First-principles data

AlSb (F-43m), +2.4% biaxial strain in the (111) plane / PBEsol / lattice constant a: 6.241 Å / density: 4.068 g/cm³ / mean distance to the nearest neighbour: 2.675 Å / shortest distance from Al to its first shell of neighbours: 2.675 Å / longest distance from Al to its first shell of neighbours: 2.712 Å / strain normal to the (111) plane: -1.311 %; vs expt.: unstrained AlSb (F-43m): a = 6.13 Å (single crystal, 300 K), density = 4.26 g/cm³ (300 K)
ordered Ge0.5Si0.5O2 (#65), +1% biaxial strain in the (100) plane / RPBE / energy relative to the unstrained cell: 3.341 meV/atom / mean in-plane stress, positive in tension: 5.822 GPa
Cd4MgO8Zn3 (#6) / PBEsol (remark: doubtful: the gap is so narrow that the bands may be inverted) / mean electron effective mass: 0.07 m_e
cinnabar (HgS) (P3221), -2.25% biaxial strain in the (10-10) plane / PBEsol+D3(BJ) / lowest optical phonon at the zone centre (negative if imaginary): 53.58 cm⁻¹
HfS5W (#107), at 3 GPa / PBE / change in volume: -6.239 %
Ba3CoO6Ru (#15) / r2SCAN / net magnetic moment: 0.46 μB/atom
AlCoMnNb (#216) / PBE / bulk modulus: 204 GPa
GeO6Si2 (#21), -1% biaxial strain in the (100) plane / PBEsol / energy relative to the unstrained cell: 1.608 meV/atom / mean in-plane stress, positive in tension: -1.585 GPa
Ge3Si (P-4m2), -1% uniaxial strain along [001] / PBEsol / energy relative to the unstrained cell: 0.695 meV/atom / uniaxial stress, positive in tension: -0.975 GPa
CoLuSi2 (#71) / PBE / largest spin moment on one atom: 0.000 μB
BiSbTe3 (#166) / PBE+D3(BJ) / lattice constant a: 4.329 Å / lattice constant c: 60.10 Å / density: 7.287 g/cm³ / mean distance to the nearest neighbour: 3.071 Å / shortest distance from Sb to its first shell of neighbours: 3.017 Å / longest distance from Sb to its first shell of neighbours: 3.159 Å
InGaAlN3 (P3m1) / PBEsol / lattice constant a: 3.266 Å / lattice constant c: 16.08 Å / density: 5.668 g/cm³ / mean distance to the nearest neighbour: 1.947 Å